| Crystal | Symmetry | Functional | Result |
|---|---|---|---|
| CaNb2Pt2 | #139 | PBEsol | elastic constant C33 219.2 GPa; elastic constant C44 14.73 GPa; Poisson's ratio (Hill average) 0.453; longitudinal speed of sound in a polycrystal 3.806 km/s; transverse speed of sound in a polycrystal 1.114 km/s; elastic Debye temperature 138.8 K |
| Y3PdIn2 | #164 | PBEsol | elastic constant C33 120.6 GPa; elastic constant C44 21.60 GPa; Poisson's ratio (Hill average) 0.387; longitudinal speed of sound in a polycrystal 3.772 km/s; transverse speed of sound in a polycrystal 1.620 km/s; elastic Debye temperature 188.7 K |
| Cs2NiBr5 | #107 | r2SCAN | elastic constant C33 16.33 GPa; elastic constant C44 7.25 GPa; largest spin moment on one atom 0.907 μB; Poisson's ratio (Hill average) 0.285; longitudinal speed of sound in a polycrystal 2.139 km/s; transverse speed of sound in a polycrystal 1.172 km/s |
| Y3As2Bi | #164 | HSE06 | elastic constant C33 124.5 GPa; elastic constant C44 60.88 GPa; Poisson's ratio (Hill average) 0.231; longitudinal speed of sound in a polycrystal 4.588 km/s; transverse speed of sound in a polycrystal 2.712 km/s; elastic Debye temperature 299.6 K |
| NbW2C2 | R-3m | PBEsol | elastic constant C33 557.6 GPa; elastic constant C44 147.3 GPa; Poisson's ratio (Hill average) 0.285; longitudinal speed of sound in a polycrystal 6.362 km/s; transverse speed of sound in a polycrystal 3.490 km/s; elastic Debye temperature 509.1 K |
| CrMo4 | #166 | PBEsol | elastic constant C33 410.6 GPa; elastic constant C44 136.6 GPa; Poisson's ratio (Hill average) 0.308; longitudinal speed of sound in a polycrystal 6.631 km/s; transverse speed of sound in a polycrystal 3.491 km/s; elastic Debye temperature 475.8 K |
| Zr2PbAsTe2 | #115 | rVV10 | elastic constant C33 140.8 GPa; elastic constant C44 33.16 GPa; Poisson's ratio (Hill average) 0.311; longitudinal speed of sound in a polycrystal 3.954 km/s; transverse speed of sound in a polycrystal 2.071 km/s; elastic Debye temperature 235.7 K |
| MgAgBi | #186 | r2SCAN | elastic constant C33 85.27 GPa; elastic constant C44 6.16 GPa; Poisson's ratio (Hill average) 0.411; longitudinal speed of sound in a polycrystal 2.930 km/s; transverse speed of sound in a polycrystal 1.139 km/s; elastic Debye temperature 132.2 K |
| Sc3Au2Cu | #123 | PBEsol | elastic constant C33 150.4 GPa; elastic constant C44 56.20 GPa; Drude plasma energy (mean over directions) 4.984 eV; Drude plasma energy (in the basal plane) 5.263 eV; Drude plasma energy (along c) 4.372 eV; resistivity times mean free path, ρλ (mean over directions) 10.46 10⁻¹⁶ Ω m² |
| Ti3TaIn2 | #123 | PBEsol | elastic constant C33 150.1 GPa; elastic constant C44 91.70 GPa; Poisson's ratio (Hill average) 0.302; longitudinal speed of sound in a polycrystal 4.753 km/s; transverse speed of sound in a polycrystal 2.533 km/s; elastic Debye temperature 321.2 K |
| Sr2LaTaO6 | #148 | PBEsol | elastic constant C33 183.9 GPa; elastic constant C44 39.96 GPa; Poisson's ratio (Hill average) 0.330; longitudinal speed of sound in a polycrystal 5.425 km/s; transverse speed of sound in a polycrystal 2.730 km/s; elastic Debye temperature 369.6 K |
| RbAgTiF6 | P312 | HSE06 | elastic constant C33 18.80 GPa; elastic constant C44 8.29 GPa; Poisson's ratio (Hill average) 0.334; longitudinal speed of sound in a polycrystal 3.024 km/s; transverse speed of sound in a polycrystal 1.511 km/s; elastic Debye temperature 187.5 K |
| Ti4NiPd | #123 | HSE06 | elastic constant C33 172.7 GPa; elastic constant C44 82.85 GPa; Poisson's ratio (Hill average) 0.328; longitudinal speed of sound in a polycrystal 6.023 km/s; transverse speed of sound in a polycrystal 3.048 km/s; elastic Debye temperature 411.3 K |
| YNi2Zn4 | #139 | PBEsol | elastic constant C33 260.0 GPa; elastic constant C44 49.31 GPa; Poisson's ratio (Hill average) 0.302; longitudinal speed of sound in a polycrystal 5.017 km/s; transverse speed of sound in a polycrystal 2.674 km/s; elastic Debye temperature 367.2 K |
| Ca4Bi2O | #139 | PBEsol | elastic constant C33 86.76 GPa; elastic constant C44 23.98 GPa; Poisson's ratio (Hill average) 0.237; longitudinal speed of sound in a polycrystal 4.081 km/s; transverse speed of sound in a polycrystal 2.395 km/s; elastic Debye temperature 267.5 K |
| AlB3As4 | #160 | PBEsol | elastic constant C33 268.0 GPa; elastic constant C44 56.44 GPa; Poisson's ratio (Hill average) 0.232; Vickers hardness (empirical estimate) 10.70 GPa; longitudinal speed of sound in a polycrystal 6.542 km/s; transverse speed of sound in a polycrystal 3.865 km/s |
| Y4RuCu3 | #123 | PBEsol | elastic constant C33 127.6 GPa; elastic constant C44 40.63 GPa; Poisson's ratio (Hill average) 0.302; longitudinal speed of sound in a polycrystal 4.522 km/s; transverse speed of sound in a polycrystal 2.410 km/s; elastic Debye temperature 296.3 K |
| TiSnTaS6 | #156 | r²SCAN+D3(BJ) | elastic constant C33 40.48 GPa; elastic constant C44 11.78 GPa; Poisson's ratio (Hill average) 0.229 |
| BaScSiF | #129 | HSE06 | elastic constant C33 50.96 GPa; elastic constant C44 20.90 GPa; Poisson's ratio (Hill average) 0.263; longitudinal speed of sound in a polycrystal 4.485 km/s; transverse speed of sound in a polycrystal 2.542 km/s; elastic Debye temperature 287.1 K |
| SrCu2Al3 | P6/mmm | HSE06 | elastic constant C33 144.7 GPa; elastic constant C44 65.28 GPa; Poisson's ratio (Hill average) 0.200; longitudinal speed of sound in a polycrystal 5.806 km/s; transverse speed of sound in a polycrystal 3.554 km/s; elastic Debye temperature 444.1 K |
| Zr2V3Cr | #166 | PBEsol | elastic constant C33 216.1 GPa; elastic constant C44 27.38 GPa; Poisson's ratio (Hill average) 0.416; longitudinal speed of sound in a polycrystal 5.394 km/s; transverse speed of sound in a polycrystal 2.049 km/s; elastic Debye temperature 276.9 K |
| AlSiO3 | #162 | PBEsol | elastic constant C33 201.7 GPa; elastic constant C44 40.24 GPa; highest zone-centre vibration of the computed cell 819.7 cm⁻¹; Poisson's ratio (Hill average) 0.283; longitudinal speed of sound in a polycrystal 9.053 km/s; transverse speed of sound in a polycrystal 4.981 km/s |
| SrAg5Zn | #119 | PBEsol | elastic constant C33 145.9 GPa; elastic constant C44 20.40 GPa; Poisson's ratio (Hill average) 0.388 |
| CsRbTe | #129 | PBEsol | elastic constant C33 19.49 GPa; elastic constant C44 4.50 GPa; Poisson's ratio (Hill average) 0.319; longitudinal speed of sound in a polycrystal 2.277 km/s; transverse speed of sound in a polycrystal 1.174 km/s; elastic Debye temperature 104.0 K |